Computed values

[DFT-r2SCAN] interstitially incorporated Cu in amorphous SiO2, charge 0, mean over cells (remark: a learned potential made the glass): QTAIM charge of Cu at the transition state of migration = 0.21 e, total magnetisation at the diffusion saddle point = 1 μ_B, d_min(Cu–X), X = any atom, migration saddle point = 2.17 Å, transition-state strain energy of the glass matrix for migration = 0.57 eV
[DFT-r2SCAN] interstitially incorporated Cu in amorphous TiN, relaxed from the largest voids, mean over sites (remark: a learned potential made the glass): Q_B(Cu) at the TS of the lowest-E_a hop = 0.39 e, V_B(Cu) at the TS of the lowest-E_a hop = 11.8 Å³, Cu magmom at the transition state of the easiest hop = 0.0 μ_B, shortest interatomic distance to Cu at the saddle point of the minimum-barrier jump = 1.91 Å
[DFT-r2SCAN] interstitially incorporated Cu in amorphous CaMgSi2O6, charge 0, mean over cells' lowest sites (remark: a learned potential made the glass): Bader charge of Cu = 0.07 e, total spin magnetic moment = 1 μ_B
[DFT-r2SCAN] Ta (P4_2/mnm), Cu_i diffusion: Bader charge of Cu in the lowest-energy configuration = -1.24 e, magnetic moment of the copper atom in the minimum-energy configuration = 0.0 μ_B, ΔV_rel (ground state) = 14.4 Å³, d_min(Cu-Ta) in the lowest-energy configuration = 2.28 Å
[DFT-r2SCAN] interstitially incorporated Cu in amorphous Al2SiO5, charge -1, mean over cells' lowest sites (remark: a learned potential made the glass): Bader charge of Cu = -0.01 e, total spin magnetic moment = 0 μ_B
[r2SCAN on r2SCAN+rVV10 geometries] pristine Cu(111), surface Cu atom (bonded to 9 Cu, and to Cl of the adsorbate; level with the adsorbate-free surface's top heavy atom; one of 6 alike) beside reacted SOCl2 (split into OS (on Cu) and 2 × Cl (on Cu)), coverage 1.14 per nm² (remark: other products may be lower): Q_Bader of Cu (ground state) = 0.17 e, q_Bader(Cu) with the core hole (hole charge included) = 0.68 e, full span of initial-state Cu 2p3/2 XPS shifts within the set of like atoms (highest − lowest) = 0.12 eV
[DFT-r2SCAN] interstitially incorporated Cu in amorphous Cu50Ta50, relaxed from the largest voids, mean over sites (remark: a learned potential made the glass): Cu Bader charge at the local minimum = -0.44 e, Bader volume of Cu at its equilibrium site = 12.9 Å³, Cu magnetic moment at the energy minimum = 0.0 μ_B, nearest-neighbour distance from Cu at its equilibrium position = 2.29 Å
[DFT-r2SCAN] cuprite (Cu2O), V_O, charge 0, atom: Cu with 1 O at 1.94 Å and 3 Cu at 2.43 to 2.44 Å, 1.5 Å from the defect (remark: the vacancy's electrons may be shared out unevenly): QTAIM atomic charge of Cu in the ground state = 0.24 e, change in Cu Bader charge relative to the perfect crystal = -0.31 e
[DFT-r2SCAN] interstitial Cu in p-OSG (SiCOH), CH3/Si = 2/3, charge +1, mean over cells (remark: the glass is a bond-switching model): QTAIM charge of Cu at the transition state of migration = 0.73 e, total magnetisation at the diffusion saddle point = 0 μ_B, d_min(Cu–X), X = any atom, migration saddle point = 1.80 Å, transition-state strain energy of the glass matrix for migration = 0.75 eV
[DFT-r2SCAN] interstitially incorporated Cu in amorphous TiSi, relaxed from the largest voids, mean over sites (remark: a learned potential made the glass): Q_B(Cu) at the TS of the lowest-E_a hop = -0.74 e, V_B(Cu) at the TS of the lowest-E_a hop = 15.0 Å³, Cu magmom at the transition state of the easiest hop = 0.0 μ_B, shortest interatomic distance to Cu at the saddle point of the minimum-barrier jump = 2.23 Å
[DFT-r2SCAN] ZnTe (F-43m), Cu interstitial at the (111) ISF, charge +1: QTAIM charge of Cu at the energetically most favorable site in the fault = 0.20 e, nearest-neighbour distance of Cu at the lowest-energy site in the fault = 2.59 Å, QTAIM charge of Cu at a site remote from the fault = 0.21 e, shortest interatomic distance to Cu at a site far from the fault = 2.59 Å
[DFT-r2SCAN] Ta4N3 (I4/mmm), interstitial Cu, an ordered alloy: Bader charge on Cu = -1.25 e, atomic magnetic moment of copper = 0.0 μ_B, V_rel = 11.3 Å³, shortest copper-tantalum distance = 2.30 Å
[r2SCAN+rVV10] one Cu atom on free-standing monolayer 1H-WS2 with a vacancy of one W and three of its S neighbours (cut from the upper face), where it lands from above: Bader charge of Cu = 0.37 e, Hirshfeld spin moment of Cu = 0.03 μ_B, total spin magnetic moment = 1 μ_B, r_min(Cu–S) = 2.17 Å, r_min(Cu–W) = 2.72 Å
[DFT-r2SCAN] Cu atom occupying an Ta site in amorphous Ta39Al14N47, mean over sites (remark: a learned potential made the glass): Bader charge of Cu = 0.05 e, Bader atomic volume of Cu = 14.3 Å³, on-site magnetic moment of Cu = 0.0 μ_B, nearest-neighbour distance from Cu = 2.00 Å
[DFT-r2SCAN] Cu atom occupying an Ni site in amorphous Ni55W45, mean over sites (remark: a learned potential made the glass): Bader charge of Cu = -0.27 e, Bader atomic volume of Cu = 11.3 Å³, on-site magnetic moment of Cu = 0.0 μ_B, nearest-neighbour distance from Cu = 2.35 Å